{"compound": "Mg2ZnS3", "space_group": "Cc, No. 9", "system": "temperature: 600 K", "method": "r2SCAN", "κ_L along a in a single 100 nm grain [W m-1 K-1]": 3.9, "intragrain lattice thermal conductivity along b for a grain size of 100 nm [W m-1 K-1]": 3.4, "c-axis lattice thermal conductivity of a single 100 nm grain [W m-1 K-1]": 4.0}
{"compound": "Cs2CaH4", "space_group": "I4/mmm, No. 139", "system": "temperature: 300 K", "method": "r2SCAN", "κ_L along a in a single 100 nm grain [W m-1 K-1]": 3.1, "intragrain lattice thermal conductivity along b for a grain size of 100 nm [W m-1 K-1]": 3.1, "c-axis lattice thermal conductivity of a single 100 nm grain [W m-1 K-1]": 1.1}